[DFT (r2SCAN)] AuInSn [Pnma]: width of hyperbolic range = 0.00 eV, mean interband ε2 from 800 to 2500 nm = 44
[r2SCAN+rVV10] Sn2TaS2 [P63/mmc]: width of hyperbolic range = 0.41 eV, mean interband ε2 from 800 to 2500 nm = 35